Calculated properties

Within PBEsol, stishovite (silicon dioxide) (at 2 GPa) is found to have a softest optical mode frequency at q = 0 (negative if unstable) of 214.0 cm^-1 and a mean clamped-ion dielectric constant of 3.457. Experiment gives SiO2 (phase not stated) at ambient pressure an electronic permittivity of 2.3 (square of refractive index).
fluorite-type cobalt disilicide [Fm-3m] (+0.8% isotropic strain within the (001) plane) was studied in vdW-DF2, where its softest optical mode frequency at q = 0 (negative if unstable) equals 276.4 cm^-1.